Computed values

DFT-r2SCAN gives Cl2SSc2Se (#13) an electronic permittivity by r2SCAN of 5.22.
DFT-r2SCAN predicts that Br4OS3Sb4 (#1) has a net moment of 0.00 μB per atom.
PBEsol against the same mixture relaxed again predicts that Hf3Lu2 (#63) (compare: mixture) has an energy in PBEsol above the mixture of its competing phases of 26 meV per atom.
DFT-r2SCAN predicts that BaZr2TaC2N2 (R-3m) has a density of 8.32 g/cm³, an energy above competing phases of 125 meV/atom, a cohesive energy of 6.88 eV/atom and a states at Fermi level of 0.21 per eV per atom.